According to DFT (LDA), Rb2RuI6 [Fm-3m] has a largest local spin magnetic moment μ_spin of 1.272 μB. At the DFT (PBEsol) level, Ca3CdNb2O9 [No. 164] shows a volume per atom of 13.7 A^3/atom. At the optB86b-vdW level, CuMo [No. 51] (constrained to the MoIr lattice) shows a density of states within about 0.2 eV of the Fermi energy of 0.775 states/eV per atom and an average vF of 3.787 10⁵ m/s. Experiment gives As2SnZn (I-42d) a formation enthalpy of -58.6 kJ/mol. According to DFT (r2SCAN), As2SnZn [No. 8] has a formation energy per atom of -0.22 eV per atom.